bare Ru(0001) surface, reaction Ru(PhEt)(Et-chd) → Ru(PhEt)* + Et-chd* (Ru(PhEt)(Et-chd) = (1-ethyl-1,4-cyclohexadiene)(ethylbenzene)ruthenium) at a full inhibitor layer of ethanol (bound by EtOH → C2H5O* + ½ H2; 5.7 per nm²), less one molecule per cell,, cell footprint 1.57 nm², gas pressure set to 10 Pa; transition-state theory on optB88-vdW//r²SCAN+rVV10 (remark: not checked against measurements; from a constrained structure, not a true saddle; the inhibitors move aside, over an unknown barrier; the top may be a constrained point on the way into the layer; with estimated vibrations); Arrhenius activation energy referenced to the adsorbed state at 250 °C 1.81 eV; log10 of the surface reaction rate constant relative to the adsorbed state, k in s⁻¹, T = 250 °C -3.8; common logarithm of the rate coefficient for the reverse process (per second) at 250 °C 7.8; log10 of the one-way (forward) rate per site in s⁻¹ at 250 °C, with no reverse reaction -11.6
In-Ga-Zn oxide (amorphous, 2:2:1 metal atomic ratio), O atom (bonded to 2 Ga and 2 Zn at 1.92 to 2.13 Å), undefected host, quenched structure no. 6; r²SCAN with semicore states (remark: such values missed their lab check; a learned potential made the glass); ¹⁷O quadrupole coupling constant (C_Q) -3.32 MHz
hydroxylated monoclinic ZrO2(-111) (4.5 bridging OH per nm²) with adsorbed WOCl4, non-dissociative adsorption, θ = 0.75 nm⁻²; r²SCAN+rVV10 (remark: not checked against measurements; a bond of the surface opens); electronic adsorption energy ΔE_ads, exothermic negative -2.58 eV
fluorinated β-Ga2O3(010), with 11.6 F per nm², ligand transfer F* + AlCl(CH3)2 → Cl* + AlF(CH3)2, which hands Cl to a top Ga atom (originally bonded to 3 F and 2 O), 1.37 nm² cell; transition-state theory on ωB97M-V//r²SCAN+rVV10 (remark: r2SCAN+rVV10 missed its lab check on barriers; a higher saddle may lie on the way; a lower path may exist; the products lie above the transition state; the surface is metastable, as it has a lower form); log10 k_ads→TS (s⁻¹) at 150 °C, adsorbed state as reactant 8.9; log10 k_ads→TS (s⁻¹) at 250 °C, adsorbed state as reactant 9.7; log10 k_ads→TS (s⁻¹) at 350 °C, adsorbed state as reactant 10.3
Cl at the coincidence interface of Ir(111) with O-terminated α-quartz SiO2(0001), most stable interstitial site, one solute atom per 0.83 nm², matched at 13:4 surface cells, rotated by 13.9°, SiO2 strained by -0.4% and -0.4%; DFT (r2SCAN) (remark: not checked against measurements; an idealized interface, with no sites tried inside the SiO2; the partner has distorted); dopant or impurity segregation energy, bulk Ir substitutional site as zero (negative if trapped) -4.01 eV
bilayer of a-HfO2 on top of a-Al2O3, model's only Hf atom bonded to eight O in the amorphous HfO2 in a stack; PBEsol on HSE06 geometries (remark: atoms' shifts narrowly missed their lab check; one small model of the interface; the frozen core made Hf's shifts 21% too large in test molecules); Hf 4f binding energy shift in the initial-state approximation, relative to the average binding energy in the interior of the amorphous HfO2 0.40 eV
reactant complex of the gas-phase abstraction Ru(Me-amd)2(CO)2 + H → Ru(CH3NC(CH2)NCH3)(Me-amd)(CO)2 + H2, doublet; Me-amd: N,N'-dimethylacetamidinate; ωB97X-D3(BJ); entropy difference ΔS vs. free reactants (298 K, 1 bar) -69.4 J/(mol K); Σq_Hirshfeld (atoms of reactant 1) -0.01 e; net spin population on the first reactant fragment 0.03
reaction Mo(CH2CHCH2)Cp(CO)* → Mo(CH2CHCH2)(Cp)* + CO* on Mo(321); harmonic transition-state theory on rev-vdW-DF2 (remark: this method missed its lab check on barriers; the barrier may be too low, as DFT didn't follow the whole path); decadic logarithm of the forward rate coefficient in s⁻¹ at 200 °C 5.7; decadic logarithm of the forward rate coefficient in s⁻¹ at 300 °C 7.0; decadic logarithm of the forward rate coefficient in s⁻¹ at 400 °C 8.0; log₁₀(k_−1/s⁻¹), reverse step, per site with θ = 1 for each reacting adsorbate, T = 300 °C 5.6
P_Ir defect 2.2 Å below the Ir(111) surface; r²SCAN+rVV10 on rescaled rev-vdW-DF2 geometries (remark: the same calculation in rev-vdW-DF2 missed its lab check on pure metals); substitution energy of P for Ir (P referenced to gas-phase PH3 minus 3/2 H2, Ir to solid Ir) 0.69 eV; segregation energy relative to the equivalent site 4.4 Å below the surface (negative if this site is favored) -0.58 eV
diffusion of the Si vacancy along the (113) twin boundary in C54 TiSi2, with a the shortest axis and c the longest; RPBE (remark: not checked against measurements); Em along [1-10] 0.31 eV; Em (in-plane, ⊥ [1-10]) 0.71 eV; minimum migration barrier over directions, relative to the bulk value -0.10 eV; migration barrier in the easiest direction minus the bulk's, plus the segregation energy -1.77 eV
HfZrO4 (Pc), vacancy of O next to interstitial H, polar orthorhombic phase, Hf and Zr in alternate (001) planes, charge -3, at a 3-fold site of O, C1 symmetry; RPBE at r²SCAN's lattice; shortest H–Zr bond length at the defect (96-site supercell, single k-point) 1.966 Å
reaction 2 NiCp2(g) + Si3H8(g) → Ni2Si(s) + 2 cyclo[CH(SiH3)CHCHCHCH](g) + 2 CpH(g); optB88-vdW//rev-vdW-DF2 (remark: this method missed its lab check, putting depositions too far uphill); reaction energy without zero-point or thermal corrections -3.64 eV; reaction free energy at 200 °C with each gas at 1 bar -4.08 eV; reaction free energy at 300 °C with each gas at 1 bar -4.20 eV; reaction free energy at 400 °C with each gas at 1 bar -4.30 eV
formation of the VO⁺/OH⁻ ion pair in electron collisions with free VO(OH) molecules; ωB97M-V//ωB97X-D3(BJ) (remark: not checked against measurements); thermochemical threshold at 0 K 10.06 eV
gas-phase dissociation SnH(vinyl)⁻ → SnH + C2H3⁻; ωB97M-V//ωB97X-D3(BJ) (remark: not checked against measurements); energy of dissociation at 0 K 3.08 eV
the gas-phase dissociation RhClBr2 → RhClBr + Br; B2GP-PLYP-D3(BJ)//ωB97X-D3(BJ) (remark: not checked against measurements; a ground state's spin is unsure); bond dissociation energy at 0 K 2.02 eV
isolated neutral W–Re diatomic system, lowest state found, E(AB) − E(A) − E(B); scalar-relativistic ωB97M-V (remark: not checked against measurements; lacks spin-orbit coupling, which matters here); two-body interaction energy at 1.1 Å separation 160.2 eV; two-body interaction energy at 1.2 Å separation 94.68 eV; two-body interaction energy at 1.3 Å separation 54.80 eV; two-body interaction energy at 1.4 Å separation 30.47 eV; two-body interaction energy at 1.5 Å separation 15.81 eV; two-body interaction energy at 1.6 Å separation 7.178 eV
Si2H6 on hydroxylated bixbyite Y2O3(111) with 3.1 bridging OH per nm², non-dissociative adsorption, θ = 0.52 nm⁻²; r²SCAN+rVV10; adsorbate-induced shift of the vacuum level 0.49 eV
clean Si(001)-2×1 with +1.5% in-plane biaxial strain, reaction SiH2Cl2(g) → SiHCl2* + H* (dissociative adsorption) at the two atoms of one dimer (bare Si and bare Si), 2.44 nm² supercell; r²SCAN+rVV10 (remark: this method missed its lab check on barriers); forward reaction barrier from the adsorbed state 0.13 eV; TS energy vs. separated reactants -0.27 eV; activation energy of the reverse reaction 2.15 eV; overall reaction barrier, maximum energy rise from any state to a subsequent state 0.13 eV
step with initial state CH* and final state C* + H* on W (110); r²SCAN+rVV10//rev-vdW-DF2 (remark: the same calculation in rev-vdW-DF2 missed its lab check); activation energy (Ea) relative to the adsorbed reactant state 1.27 eV
gas-phase reaction MoO(NMe2)4 → MoO(NMe2)3 + NMe2; ωB97M(2)//PBE0-D3(BJ) (remark: not checked against measurements); DH_298 (bond dissociation enthalpy) 163.5 kJ mol⁻¹
PH3 adsorbed on Si0.5Ge0.5(100)-(2×1), with one H on each dimer atom, coverage 0.82 per nm², intact; rev-vdW-DF2//r²SCAN+rVV10 (remark: not checked against measurements; one random arrangement of the alloy); electronic adsorption energy ΔE_ads, exothermic negative -0.22 eV
amorphous In-Zn mixed oxide with a molar In-to-Zn ratio of 1:3, In atom (neighbours O at 2.07, 2.14, 2.15, 2.18 and 2.28 Å; H at 2.30 Å; nearest metal Zn at 2.97 Å; 2.3 Å from the defect) at an O vacancy holding two H (charge +1; as two H on metals; the missing O was bonded to 1 In and 3 Zn; nearest metals Zn at 1.9 Å, Zn at 2.1 Å, Zn at 2.2 Å, In at 2.4 Å and Zn at 3.0 Å); DFT (r2SCAN) (remark: a learned potential made the glass; the structure isn't a minimum in HSE06; this method's Ga and In couplings were 30 to 70% too small in two measured radicals; the isotropic part lacks core polarization; this form is never the stable one in HSE06); ¹¹⁵In isotropic hyperfine coupling constant -22.9 MHz; ¹¹⁵In A-tensor principal value (smallest by absolute value) -18.0 MHz; A_mid(¹¹⁵In) (hyperfine principal value of intermediate magnitude) -24.9 MHz; ¹¹⁵In HFCC (largest-magnitude principal component) -25.8 MHz
unsupported (0001) slab of corundum-type α-Al2O3 (space group R-3c) containing 8 cation layers, indexed with a = 4.8 Å, b = 4.8 Å, c = 13.0 Å, coverage of 1 H2O per 20 Å² on each surface; one-shot HSE06 on r²SCAN+rVV10 orbitals and geometries (remark: not checked against measurements; sensitive to the arrangement of H); change in ionization potential relative to the bare film (from the bulk VBM, averaged over both surfaces) 1.04 eV
Ni13Ga9 (C2/m), r2SCAN structure, axes b < c < a; r²SCAN + SOC + Boltzmann transport with a constant mean free path (remark: not checked against measurements); three-axis average of the transverse orbital MR at a field-mean free path product of 100 T nm 2.7 %; three-axis average of the transverse orbital MR at a field-mean free path product of 1000 T nm 63 %; longitudinal orbital MR (three-axis average, field × mean free path = 100 T nm) 1.4 %; longitudinal orbital MR (three-axis average, field × mean free path = 1000 T nm) 24 %